Task: estimate the PBE0 result for LiTiPtAl (F-43m).
Answer: calculated E_g^dir 2.851 eV

Experimentally, unstrained CdSe (sphalerite, F-43m) has a band gap of 1.7 eV (300 K, direct).
Q: What does DD-r2SCANH give for zinc-blende CdSe (under uniaxial strain of -1.6% in the [111] direction)?
A: The calculated E_g^dir is 1.493 eV.

Q: What does DD-r2SCANH give for KCaBr3 (Cmcm, #63) (under biaxial strain of -0.75% in the (001) plane)?
A: The calculated E_g^dir is 7.412 eV.

Task: estimate the DD-RSH-CAM result for CaC2 (C2/c, #15) (at the lattice parameters of SrC2).
Answer: calculated E_g^dir 5.628 eV